DFT results

*SiHN(CH₃)₂ → *SiN(CH₃)₂ + *H over Mo(321) by rev-vdW-DF2 (remark: this method missed its lab check) -> ETS − EIS, with the adsorbed reactant as initial state 0.08 eV
*COOH → *CO₂ + *H over Ru(101̄1) by rev-vdW-DF2 (remark: this method missed its lab check) -> ETS − EIS, with the adsorbed reactant as initial state 0.82 eV
*CHCO → *CHC + *O over Rh(211) by rev-vdW-DF2 (remark: this method missed its lab check) -> ETS − EIS, with the adsorbed reactant as initial state 1.42 eV